First-principles data

crystal	space group	system	method	remark	result
Ni₂Si	Pnma, No. 62	interstitial O diffusion	DFT (r2SCAN)	not checked against measurements	Em along [010] (no ZPE) 1.05 eV; ZPE-corrected diffusion barrier along [010] 1.05 eV
alpha-Al₂O₃	-	Hf on the Al site, spin state with total moment 0 μB for defect charge +1 and 1 μB for defect charge 0	DFT (r2SCAN)	such barriers missed their lab check, and real ones can be far lower	Marcus activation energy for electron capture by the defect in charge state +1 0.00 eV
β-Si₃N₄ (0001) surface with OH and NH densities of 6.0 and 6.0 nm⁻², respectively	-	reaction O-H* + HfCl4 → O-HfCl3* + HCl (first ligand exchange), periodic surface cell, 1.50 nm²	HSE06-D3(BJ)//r2SCAN+rVV10	not checked against measurements	pre-reaction adsorption energy, negative when bound -1.15 eV; reaction energy from separated reactants to separated products 0.17 eV; reaction energy at the most stable site found, from separated reactants to separated products -0.26 eV; ΔE_rxn from the separated reactants to the adsorbed products, prior to desorption -0.22 eV; desorption energy of the gas-phase product 0.40 eV
interstitial hydrogen near the 4H-SiC(0001)/Al₂O₃ interface	-	4.8 Å into the 4H-SiC from interface 2, the C face, (000-1), of 4H-SiC against Al2O3, bonded to 1 C + 1 Si at charge +1, bonded to 3 Si at charge -1	hybrid DFT (HSE06)	one site in one model; a metastable level; this method missed its lab check	thermodynamic charge-state transition energy (0/-1) measured from the valence band top of amorphous Al₂O₃ 3.74 eV; EC − Et (0/-1, a-Al₂O₃) 1.70 eV
Re at the Σ17 (530)[001] symmetric tilt grain boundary in bcc Mo	-	one solute atom per 0.87 nm²	DFT (PBEsol)	only its sign in r2SCAN was checked against measurements	change in ideal work of separation per segregant atom, Rice-Wang thermodynamic model, segregant remaining at its as-fractured site (negative if embrittling) 0.48 eV
reaction Al(CH3CH(CH2)CH3)3Cl* + TiCl3* → Al(CH3CH(CH2)CH3)2Cl* + Ti(CH3CH(CH2)CH3)Cl3* on Al-terminated γ-TiAl(110)	-	-	harmonic transition-state theory on optB88-vdW//rev-vdW-DF2	the same calculation in rev-vdW-DF2 missed its lab check on barriers	log10 of the forward rate coefficient in s⁻¹ per surface site at 200 °C, for unit coverages of the reactants 5.4; log10 of the forward rate coefficient in s⁻¹ per surface site at 300 °C, for unit coverages of the reactants 6.6; log10 of the forward rate coefficient in s⁻¹ per surface site at 400 °C, for unit coverages of the reactants 7.5; log10(k_rev/s⁻¹) at 300 °C, per site at unit coverages 3.6
layered hexagonal (held flat) AlN with Zn on 16.7% of the cation sites and Hf on 16.7% of the cation sites	-	stress-free, one quasi-random Al32Zn8Hf8N48 cell	r2SCAN+rVV10	not checked against measurements	a lattice parameter 3.386 angstrom; c-axis lattice parameter 4.335 angstrom
amorphous mixed oxide of indium, gallium and zinc in the atomic proportions 1:3:2	-	O atom (neighbours Zn at 1.97 Å (which has 4 O), In at 2.06 Å (4 O), In at 2.08 Å (5 O); 2.55 Å from the defect) at interstitial H (charge -1; as H on metal; nearest metals Ga at 1.5 Å, Zn at 2.5 Å, In at 2.5 Å, Ga at 3.0 Å and Zn at 3.4 Å)	LAK ΔSCF on r2SCAN geometries	not checked against measurements; a learned potential made the glass; usually not the lowest form at this charge; without the cell's charged background, about 0.2 eV higher per unit of positive charge	core-electron binding energy shift ΔCEBE of O 1s from the O mean in the defect-free film -0.98 eV
free pair of neutral iron and iridium atoms	-	lowest state found, E(AB) − E(A) − E(B)	scalar-relativistic Hartree-Fock	not checked against measurements; lacks spin-orbit coupling, which matters here	two-body interaction energy at 1 Å separation 143.8 eV; two-body interaction energy at 1.1 Å separation 88.55 eV; two-body interaction energy at 1.2 Å separation 55.49 eV; two-body interaction energy at 1.3 Å separation 36.09 eV; two-body interaction energy at 1.4 Å separation 24.71 eV; two-body interaction energy at 1.5 Å separation 16.63 eV
shorted MIM structure with ruthenium-terminated RuAl(001) plates and a (001)-oriented P4mm BaTiO₃ insulator	-	BaO-terminated film of 17 cation planes, RuAl electrodes (CsCl structure) coherently strained to the film, sharp interfaces, monodomain	spin-polarized r2SCAN+rVV10 on geometries relaxed without spin	the same calculation in r2SCAN+rVV10 missed its lab check; the electrode is strained by up to 5.9%; carriers spilled into the film in r2SCAN+rVV10, so barriers and fields reflect a pinned band edge, not the interface; includes any change in the interface's bonding	n-type Schottky barrier for P away from the electrode relative to P toward it 0.19 eV
polar Pca2₁ phase of ZrO₂ with 6.25 cat.% Sc and 6.25 cat.% Ta	-	zero external stress, one special quasi-random Zr₂₈Sc₂Ta₂O₆₄ cell, domain-wall-free switching with interchange of the spacer and polar layers	DFT (PBEsol)	the same calculation in r2SCAN+rVV10 missed its lab check; another path to the same state is lower; real films switch at far lower fields	intrinsic Ec from the steepest slope of the path (forward) 15.1 MV/cm; intrinsic Ec from the steepest slope of the path (backward) 14.4 MV/cm
amorphous SiO2 with 4.1 OH per nm²	-	reaction [C5H13O2Si]* + Mo(CO)6 → [C5H13O2Si]Mo(CO)5* + CO at a full inhibitor layer of trimethoxy(propyl)silane (bound by Si(nPr)(OMe)3 + H* → SiC5H13O2* + CH4O; 2.8 per nm²), less one molecule per cell,, 1.45 nm² cell	ωB97M-V//r2SCAN+rVV10	not checked against measurements; one patch of a glass that a learned potential made; the slab has a lower form	saddle-point energy relative to the isolated reactants 0.81 eV; activation energy from the adsorbed state 1.58 eV; adsorbed-product state energy with respect to the isolated reactants 0.24 eV; reaction energy from the separated reactants to the separated products 0.42 eV
periodic anatase TiO₂/GeO₂ (001) heterostructure	-	period of 1 + 1 cation planes, relaxed to zero stress	DFT (LDA)	not checked against measurements	energy relative to 0.5 anatase TiO2 + 0.5 rutile GeO2 170.1 meV per formula unit
benzaldehyde adsorbed on hydroxylated monoclinic ZrO2(-111), with 4.5 bridging OH per nm²	-	coverage 0.75 per nm², intact	ωB97M-V//r2SCAN+rVV10	not checked against measurements; a bond of the surface opens	adsorption energy (negative if bound) -1.52 eV
amorphous mixed oxide of indium, gallium and zinc in the atomic proportions 5:1:6	-	Zn atom (bonded to 4 O; 3.69 Å from the defect) at an O vacancy holding one H (charge -1; as H on metal; the missing O was bonded to 1 In, 1 Ga and 1 Zn; nearest metals Ga at 1.8 Å, Zn at 2.1 Å, In at 2.7 Å, In at 3.0 Å and Zn at 3.0 Å)	DFT (r2SCAN)	not checked against measurements; a learned potential made the glass; it may ionize in a larger cell; metals trap two of the electrons, and in HSE06 such forms are almost never as stable as charge +1; includes a lasting rearrangement of the glass; without the cell's charged background, about 0.2 eV higher per unit of positive charge; with the core hole its sign may differ	initial-state Zn 1s binding energy relative to the average for zinc in the defect-free film 0.21 eV; change in the atom's initial-state Zn 1s binding energy on introducing the defect -0.01 eV
(100) surface of HfF₄ with one extra HfF₄ unit	-	ligand transfer F* + HCl → Cl* + HF, which hands Cl to the added Hf atom (originally bonded to 6 F), 1.52 nm^2 surface supercell	transition-state theory on ωB97M-V//r2SCAN+rVV10	r2SCAN+rVV10 missed its lab check on barriers; the products lie above the transition state	base-10 logarithm of the forward rate per unoccupied site in s⁻¹, from the gas at 1 Torr, 150 °C 2.5; base-10 logarithm of the forward rate per unoccupied site in s⁻¹, from the gas at 1 Torr, 250 °C 2.4; base-10 logarithm of the forward rate per unoccupied site in s⁻¹, from the gas at 1 Torr, 350 °C 2.4; log10 of the rate coefficient in s⁻¹ for crossing the activation barrier from the adsorbed state, 150 °C 7.8; log10 of the rate coefficient in s⁻¹ for crossing the activation barrier from the adsorbed state, 250 °C 8.8; log10 of the rate coefficient in s⁻¹ for crossing the activation barrier from the adsorbed state, 350 °C 9.5